Calculated properties

- ordered Ba0.5Sr0.25Ca0.25(110) [P4mm, No. 99], 16.9 Å slab: r²SCAN density of states within about 0.2 eV of the Fermi level 1.436 states/eV per atom
- IrRhNi2 [I-4m2]: r2SCAN+SOC density of states within about 0.4 eV of the Fermi level 1.260 states/eV per atom
- CoPt2Ni [R-3m], (11-20) surface, 4.0 Å film: HISS work function 4.60 eV
- RhNi3Al4(110) [P4/mmm, No. 123], 10.2 Å slab: HSEsol (remark: doubtful: it includes the strain energy of another functional's geometry) surface energy 2.02 J/m2
- Fe2Co2Al7 [C2/m]: LDA density of states within about 0.4 eV of the Fermi level 0.609 states/eV per atom, spin polarisation near the Fermi level -22.31 %, largest spin moment on one atom 1.461 μB
- Ni6AgBi [P4/mmm, No. 123]: PET-OMat-S (machine-learned potential) energy of formation 0.19 eV/atom
- La5Ru2 [P-1, No. 2], Ir_Ru, substituted fraction x = 1/8: BEEF-vdW (remark: doubtful: it includes the strain energy of another functional's geometry) substitution energy -1.05 eV
- ScPo [P63/mmc], (11-20) surface, 4.0 Å film: r²SCAN density of states within about 0.2 eV of the Fermi level 0.888 states/eV per atom
- Fe7Co [Fm-3m, No. 225]: HSE06 (remark: doubtful: it includes the strain energy of another functional's geometry) energy of mixing from Fe and Co in the Fm-3m structure -1294 meV/atom
- BaPt4B4 [I4/m], Ga substituting for B, 1 in 12: LDA (remark: doubtful: it includes the strain energy of another functional's geometry) substitution energy 0.28 eV
- CaAg2Zn2 [I4/mmm], (100) surface, 6.3 Å film: r²SCAN surface energy 0.90 J/m2
- SrPd2In(10-10) [P63/mmc, No. 194], 7.9 Å slab: optB88-vdW work function 3.08 eV
- Co2Ag3Cu [P3m1]: PBEsol lowest optical phonon at the zone centre (negative if imaginary) 42.22 cm⁻¹
- silicon carbide [C2, No. 5], Ga_Si (site 2 of 3), substituted fraction x = 1/15: r²SCAN (remark: doubtful: two programs disagree under PBEsol) lattice constant b 14.03 Å, mean distance from the doped site to its 2 nearest neighbours 1.949 Å
- Ca2CdSb2(001) [Pnma, No. 62], 8.7 Å slab: r²SCAN ionization energy 3.33 eV
- NbCoGe [Pnma], (001) surface, 7.1 Å film: r²SCAN mean distance to the nearest neighbour 2.433 Å, distance between the film's outermost nuclei 5.658 Å, shortest distance between two atoms 2.303 Å
- orthorhombic germanium monosulfide [Pnma, No. 62], Ru_Ge, substituted fraction x = 1/16: EV93 calculated widest gap near the Fermi level 1.168 eV, calculated gap between filled and empty levels 1.168 eV; vs expt.: undoped GeS (Pnma): band gap = 1.8 eV (300 K)
- Au3Zn8 [C2/m, No. 12]: BLYP density of states within about 0.4 eV of the Fermi level 0.236 states/eV per atom
- Si5C [Cm], Sb substituting for Si (site 5 of 10), 10% Sb: HSE06 density of states within about 0.4 eV of the Fermi level 0.153 states/eV per atom
- Ca3PClI2 [P4/mmm, No. 123]: PBEsol mean electron mass 0.34 m_e
- Cs2PtP2 [Cmcm, No. 63], He_i×, 30-atom supercell: HSE06 calculated widest gap near the Fermi level 1.625 eV, calculated gap between filled and empty levels 1.625 eV
- Ti2In2N(11-20) [R-3m, No. 166], 10.9 Å slab: r2SCAN+SOC (remark: doubtful: it includes the strain energy of another functional's geometry) surface energy 1.31 J/m2
- Ga2S2Te [C2/m, No. 12]: LDA calculated band gap 0.00 eV
- CaPdBi(100) [Pnma, No. 62], 3.7 Å slab: HSE06 density of states within about 0.2 eV of the Fermi level 0.462 states/eV per atom
- PdIn [Pm-3m, No. 221], Sb_Pd, substituted fraction x = 1/16: HSE06 substitution energy 3.07 eV
- Cu3Ag2Cd [Cmmm, No. 65]: MACE-MPA-0 (machine-learned potential) (remark: doubtful: it relaxed to a cell whose proportions differ from the given one's by over 8%) energy of formation 0.09 eV/atom
- Ca4RhPd3 [P4/mmm]: r²SCAN lattice constant a 4.903 Å, lattice constant c 6.969 Å
- NiRhAl4 [P4/mmm, No. 123]: MACE-MPA-0 (machine-learned potential) elastic Debye temperature 402.0 K
- ScTlGeBr6 [P312, No. 149], Pb_Tl, substituted fraction x = 1/6: PBEsol substitution energy 1.58 eV
- SbS2 [C2/m, No. 12], nanosheet, 1L nanosheet: HSE06+D3 mean distance to the nearest neighbour 2.280 Å, height between the outermost atoms 2.413 Å, lattice constant a 3.912 Å, lattice constant b 13.69 Å
- TaNb2(001) [I4/mmm, No. 139], 9.8 Å slab: r²SCAN calculated band gap 0.00 eV
- FePdNi6 [P-6m2, No. 187], Pt_Ni (site 1 of 2), substituted fraction x = 1/18: PBEsol substitution energy -0.15 eV